{"formula": "amorphous InGaZnO4 containing an O_i defect", "case": "site whose relaxed q = 0 state is a peroxy group, bonds in Å: first O to Ga 1.88 and Zn 2.07, second O to Zn 2.00 and 2.22", "xc": "HSE06 (relaxed in HSE06)", "remark": "a learned potential made the glass; not checked against measurements, and a related check on crystals missed; one site in one model; includes a lasting rearrangement of the glass", "effective electron–electron correlation energy U [eV]": -0.90}